DFT results

formula, system, theory, remark, solution energy (taking up monoclinic ZrO2 and giving off fluorite CeO2) [eV per Zr], change on doping in the vacuum-level step (face near the dopants minus far face) [eV]
"a free-standing (111) film of 6 cation layers cut from cubic (fluorite, Fm-3m) CeO2", "1×2 cell, bare, doped with 1 Zr for Ce per 102 Å² cell, dopants in the second cation layer", r2SCAN on r2SCAN+rVV10 geometries, not checked against measurements, 0.560, 0.00